| Crystal | System | Method | Change in the anion's energy on relaxing from the neutral's geometry [eV] |
|---|---|---|---|
| gaseous TaF4(NiPr2) | name: (diisopropylamido)tetrafluorotantalum | ωB97M-V//ωB97X-D3(BJ) | -0.68 |